DFT-r2SCAN predicts that tetragonal ordered ScAs₀.₅P₀.₅ (space group P4/mmm) has a width of hyperbolic range of 0.00 eV and a mean interband ε2 from 800 to 2500 nm of 7.8.

DFT-r2SCAN gives tetragonal Hf₃TaRu₂ intermetallic (space group P4/mmm) a width of hyperbolic range of 0.00 eV and a mean interband ε2 from 800 to 2500 nm of 29.

DFT-r2SCAN gives orthorhombic BaPdIn₄ intermetallic (space group Pmma) a width of hyperbolic range of 0.00 eV and a mean interband ε2 from 800 to 2500 nm of 40.

DFT-r2SCAN predicts that orthorhombic LaCu₇Zn₅ intermetallic (space group Imm2) has a width of hyperbolic range of 0.00 eV and a mean interband ε2 from 800 to 2500 nm of 57.

DFT-r2SCAN predicts that orthorhombic neodymium nickel phosphide Nd₂Ni₇P₄ (space group Pmn2₁) has a width of hyperbolic range of 0.00 eV and a mean interband ε2 from 800 to 2500 nm of 36.

DFT-r2SCAN gives rhombohedral lanthanum rhodium arsenide La₂Rh₃As (space group R-3m) a width of hyperbolic range of 0.00 eV and a mean interband ε2 from 800 to 2500 nm of 35.

DFT-r2SCAN predicts that monoclinic strontium gold silicide SrAu₃Si₂ (space group C2/m) has a width of hyperbolic range of 0.00 eV and a mean interband ε2 from 800 to 2500 nm of 34.

DFT-r2SCAN predicts that RhAu6Zn12 (space group R-3m) has a width of hyperbolic range of 0.00 eV and a mean interband ε2 from 800 to 2500 nm of 52.

DFT-r2SCAN predicts that rhombohedral Mg₄IrPt₂ intermetallic (space group R-3m) has a width of hyperbolic range of 0.00 eV and a mean interband ε2 from 800 to 2500 nm of 44.

DFT-r2SCAN gives tetragonal YSc₅Ni₄ intermetallic (space group P4/mmm) a width of hyperbolic range of 0.00 eV and a mean interband ε2 from 800 to 2500 nm of 20.

r2SCAN+U predicts that Sr3CoMn2O9 (space group C2/m) has a width of hyperbolic range of 0.00 eV and a mean interband ε2 from 800 to 2500 nm of 1.5.

DFT-r2SCAN predicts that ScZrPd2Zn2 (space group P-3m1) has a width of hyperbolic range of 0.00 eV and a mean interband ε2 from 800 to 2500 nm of 44.

DFT-r2SCAN gives YZn6Ga6 (space group Immm) a width of hyperbolic range of 0.00 eV and a mean interband ε2 from 800 to 2500 nm of 92.

DFT-r2SCAN gives monoclinic Ca₂Ir₂ZnGa₃ intermetallic (space group Cm) a width of hyperbolic range of 0.00 eV and a mean interband ε2 from 800 to 2500 nm of 31.

DFT-r2SCAN predicts that tetragonal MgGa₂Al intermetallic (space group P4/mmm) has a width of hyperbolic range of 0.00 eV and a mean interband ε2 from 800 to 2500 nm of 42.

DFT-r2SCAN gives tetragonal Ca₂Ni₄InSn₃ intermetallic (space group P-4m2) a width of hyperbolic range of 0.00 eV and a mean interband ε2 from 800 to 2500 nm of 30.

DFT-r2SCAN gives rhombohedral nickel palladium germanide NiPd₂Ge₄ (space group R-3m) a width of hyperbolic range of 0.00 eV and a mean interband ε2 from 800 to 2500 nm of 37.

DFT-r2SCAN predicts that tetragonal ScMgIr₂ intermetallic (space group P4/mmm) has a width of hyperbolic range of 0.00 eV and a mean interband ε2 from 800 to 2500 nm of 12.

DFT-r2SCAN gives ZnGa6Sn (space group P4/mmm) a width of hyperbolic range of 0.00 eV and a mean interband ε2 from 800 to 2500 nm of 79.

DFT-r2SCAN gives Y2NiAl2 (space group Immm) a width of hyperbolic range of 0.00 eV and a mean interband ε2 from 800 to 2500 nm of 31.

DFT-r2SCAN predicts that orthorhombic CaZn₅Ga₂ intermetallic (space group Immm) has a width of hyperbolic range of 0.00 eV and a mean interband ε2 from 800 to 2500 nm of 31.

DFT-r2SCAN gives VMo5Rh6 (space group Immm) a width of hyperbolic range of 0.00 eV and a mean interband ε2 from 800 to 2500 nm of 38.

DFT-r2SCAN predicts that orthorhombic LaIrPtIn₅ intermetallic (space group Imm2) has a width of hyperbolic range of 0.00 eV and a mean interband ε2 from 800 to 2500 nm of 36.

DFT-r2SCAN predicts that monoclinic calcium tin germanide Ca₄Sn₅Ge₂ (space group P2/m) has a width of hyperbolic range of 0.00 eV and a mean interband ε2 from 800 to 2500 nm of 43.

DFT-r2SCAN gives tetragonal Sr₃MgIn₂ intermetallic (space group P4/mmm) a width of hyperbolic range of 0.00 eV and a mean interband ε2 from 800 to 2500 nm of 25.

DFT-r2SCAN gives Lu2Rh3Cd (space group P-3m1) a width of hyperbolic range of 0.00 eV and a mean interband ε2 from 800 to 2500 nm of 36.

r2SCAN+rVV10 gives Rb3Y2HfS6 (space group C2/m) a width of hyperbolic range of 0.37 eV and a mean interband ε2 from 800 to 2500 nm of 0.23.

DFT-r2SCAN predicts that La2Ir3AgGa4 (space group P-4m2) has a width of hyperbolic range of 0.00 eV and a mean interband ε2 from 800 to 2500 nm of 37.

r2SCAN+rVV10 gives monoclinic rubidium copper telluride Rb₂CuTe₂ (space group C2/m) a width of hyperbolic range of 1.09 eV and a mean interband ε2 from 800 to 2500 nm of 7.4.

DFT-r2SCAN gives Pt2Sn5 (space group R-3m) a width of hyperbolic range of 0.00 eV and a mean interband ε2 from 800 to 2500 nm of 48.

DFT-r2SCAN predicts that orthorhombic Mg₆Au₂Al intermetallic (space group Immm) has a width of hyperbolic range of 0.00 eV and a mean interband ε2 from 800 to 2500 nm of 85.

DFT-r2SCAN predicts that tetragonal SrMg₂Pd₂ intermetallic (space group I4/mmm) has a width of hyperbolic range of 0.00 eV and a mean interband ε2 from 800 to 2500 nm of 28.